Computed values

Tl2ZrBr6, slab cut parallel to the (001) plane, ca. 12 Å thick, in the ordered crystal's own setting, outermost Br sites occupied by I by N12-SX → calculated Eg^dir 3.413 eV
orthorhombic K2As3 in Fmmm, orthorhombic, Ba_K (8-fold site), 1/12 substitution by r2SCAN → substitution energy E_sub -0.67 eV
tetragonal BaPt2Zn2 in I4/mmm, tetragonal, (100) facet, t_film = 10.8 Å by r2SCAN → mean nearest-neighbor separation 2.692 Å, film thickness t from the outermost nuclear positions 8.618 Å, shortest nearest-neighbor distance 2.506 Å
rhombohedral Rh3Cu3S8 in R-3m, rhombohedral by HSE06 → heat of formation -0.44 eV atom⁻¹
monoclinic HgZn2Se3 in Cc, monoclinic by Stillinger-Weber (force field) → bulk modulus B 61 GPa
hexagonal ZnTe in P6422, hexagonal, (11-20) facet, t_film = 9.2 Å by HISS → ionization potential 5.42 eV [experiment: ZnTe (F-43m): ionisation energy 5.79 eV]
hexagonal Zr5Sn3N in P63/mcm, hexagonal, V_Zr (q = 0) (17-fold site), supercell size: 36 atoms by PBEsol → D(E) averaged from about 0.4 eV below to about 0.4 eV above EF 0.563 states/eV per atom
tetragonal ScAlGe in P4/nmm, tetragonal, (100) facet, t_film = 7.7 Å by PBEsol → calculated VBM–CBM gap 0.00 eV
tetragonal Sc7TaAg4Zn4 in I4/mmm, tetragonal, two solute atoms near each other by r2SCAN → closest separation of the Ta atom pair 2.729 Å
Sc3Zr in Pmmn by WC → D(E) averaged from about 0.4 eV below to about 0.4 eV above EF 1.562 states/eV per atom
monoclinic In2Al2PSb3 in Cm, monoclinic by r2SCAN → average volume per atom 29.7 Å3/atom
orthorhombic VAl4O7 in Cmcm, orthorhombic, Va_O (q = 0) (site 3 of 3), supercell size: 24 atoms by PBEsol → calculated gap between the highest occupied and lowest unoccupied levels 0.230 eV
cubic V12Ge3As in Fm-3, cubic by PBEsol+DMFT → largest long-lived d-shell local moment in the paramagnetic state 0.272 μB, largest instantaneous d-shell moment m_inst 1.882 μB, quasiparticle mass enhancement 1.313
monoclinic Zr4BTe4 in C2/m, monoclinic, (010) facet, t_film = 5.6 Å by HSEsol → vacuum work function 4.11 eV
orthorhombic Li3RhH4 in Cmcm, orthorhombic by PBEsol → calculated largest energy gap near the Fermi level 0.361 eV, calculated gap between the highest occupied and lowest unoccupied levels 0.361 eV
rhombohedral Li5Tl2 in R-3m, rhombohedral, V_Li (q = 0) (site 1 of 3), supercell size: 28 atoms by PBEsol → D(E) averaged from about 0.4 eV below to about 0.4 eV above EF 0.356 states/eV per atom
orthorhombic HfTi3Ni2Si4 in Amm2, orthorhombic by r2SCAN → heat of formation -0.77 eV atom⁻¹
rhombohedral CsPbAs in R3m, rhombohedral, (010) facet, t_film = 15.3 Å by PBEsol → ionization potential 3.03 eV
cubic TaRhCo4 in F-43m, cubic, Sc_Ta, 1/4 substitution by PBEsol → D(E) averaged from about 0.4 eV below to about 0.4 eV above EF 1.311 states/eV per atom, spin polarisation in the vicinity of the Fermi level -55.69 %, total magnetic moment per cell 23.44 μB, maximum site-projected spin moment 1.463 μB
cubic Cs2SiH6 in Fm-3m, cubic by r2SCAN → conduction-band effective mass 0.44 m0
tetragonal Cs2AgCuBr6 in I4/mmm, tetragonal, (100) facet, t_film = 7.4 Å by HISS+SOC → CBM depth below vacuum 5.69 eV
tetragonal MgLaPt in P4/nmm, tetragonal, Au_Pt, 1/8 substitution by r2SCAN → lattice parameter along the a axis 4.272 Å, unit cell dimension c 7.827 Å, mean dopant–neighbour distance over the 9 closest atoms 3.062 Å, relative change in mean atomic volume 0.932 %
orthorhombic Cd4SSe3 in Amm2, orthorhombic by Stillinger-Weber (force field) → bulk modulus B 55 GPa
tetragonal HfRhNi2 in P4/mmm, tetragonal, Ir_Rh, 1/8 substitution by PBEsol → D(E) averaged from about 0.4 eV below to about 0.4 eV above EF 0.858 states/eV per atom, total magnetic moment per cell 0.001 μB, maximum site-projected spin moment 0.000 μB
trigonal Sn2NiF6 in P-3, trigonal, (10-10) facet, t_film = 5.1 Å by PBEsol → CBM depth below vacuum 5.09 eV
β-AgAlO2, (100) facet, t_film = 5.3 Å by MACE-MPA-0 (machine-learned potential) → surface energy 0.55 J/m^2
trigonal CaCu6Sb4 in P3, trigonal, Sb_i (q = 0), relative to the pure elements, supercell of 33 atoms by PET-MAD-S 1.6 (machine-learned potential) → ΔEf 2.20 eV
orthorhombic Mg6Sn5Bi in Immm, orthorhombic by HSE06 → D(E) averaged from about 0.4 eV below to about 0.4 eV above EF 0.392 states/eV per atom
tetragonal Sr3Al2O6 in I4/mmm, tetragonal, (101) facet, t_film = 3.7 Å by r²SCAN+D4 → surface energy 1.12 J/m^2
SrLaAg10 in Pmmm by optPBE-vdW → D(E) averaged from about 0.4 eV below to about 0.4 eV above EF 0.513 states/eV per atom
In7As5Sb2 in Immm by r2SCAN → lattice parameter along the a axis 4.068 Å, lattice constant b 5.812 Å, unit cell dimension c 28.98 Å
Mn3Cu4Ge2, slab cut parallel to the (10-10) plane, around 12 Å in thickness, indices relative to the ordered structure's axes by HSE06 → D(E) averaged from about 0.2 eV below to about 0.2 eV above EF 0.304 states/eV per atom, spin polarisation in the vicinity of the Fermi level -16.84 %, maximum site-projected spin moment 4.198 μB